Calculations on V3Ru(001) (Cmcm, no. 63) (8.4 Å thick) with r2SCAN yield a mean distance to the nearest neighbour of 2.511 Å, a distance between the film's outermost nuclei of 6.207 Å and a shortest distance between two atoms of 2.501 Å. Calculations on MgNb2S4(001) (Pnnm, no. 58) (6.7 Å thick) with r²SCAN+rVV10 yield a surface energy of 1.74 J/m2.